{"compound": "Hf(NH)F3 on the Hf/N-terminated (100) surface of HfN", "method": "rev-vdW-DF2", "intramolecular N–H bond length of the adsorbed species [Å]": 1.02}
{"compound": "Mo(NH)Br2 adsorbed on Mo/N-terminated β-Mo2N(001)", "method": "rev-vdW-DF2", "remark": "some starts fell apart, so it may be short-lived", "intramolecular N–H bond length of the adsorbed species [Å]": 1.03}